Computed values

Task: estimate the GGA-PBEsol result for Sn3GeSi2N8 (Pm) (+1.2% biaxial strain parallel to (001)).
Answer: strain-induced change in total energy 2.790 meV atom⁻¹ and average in-plane stress (σxx + σyy)/2 (tensile > 0) 2.900 GPa

Task: estimate the PBE+U result for TiNbO4 (Cmmm) (remark: doubtful: it includes the strain energy of another functional's geometry).
Answer: relative energy E_rel (reference: P4/mmm structure) -193.4 meV atom⁻¹

Q: What does PET-OMat-S (machine-learned potential) give for 4H-SiC (-0.8% uniaxial strain parallel to [0001])?
A: The minimum optical phonon frequency ω_min at the Γ point (imaginary modes negative) is 190.7 cm^-1.

Q: What does GGA-PBEsol give for VNaKF6 (F-43m)?
A: The formation energy from the elements is -2.87 eV atom⁻¹.